DFT results

Formula  Symmetry  Functional  Average electron effective mass [m0]
GaSc2InO6  R3  optB88-vdW  0.43